Simulation summary

monoclinic Y2NiPdO6 in P21/c by r2SCAN+U -> mean spins with what they induce (Ni) 2 μB
trigonal InV2Cl6 in P-31m by r2SCAN -> mean spins with what they induce (V) 2.51 μB
SrVRh2 in P4/mmm by r2SCAN -> mean spins with what they induce (V) 0.73 μB
orthorhombic Co2(TeO3)F2 in Pnma by r2SCAN+U -> mean spins with what they induce (Co) 3 μB
monoclinic NaTlMnCl4 in P21/m by r2SCAN+U+rVV10 -> mean spins with what they induce (Mn) 5 μB
tetragonal CaEuH2Cl2 in P4mm by r2SCAN+U -> mean spins with what they induce (Eu) 6.99 μB
orthorhombic CaMnOSe in Cmc21 by r2SCAN -> mean spins with what they induce (Mn) 5 μB
trigonal RbMnAsCl6 in P312 by r2SCAN+U+rVV10 -> mean spins with what they induce (Mn) 5 μB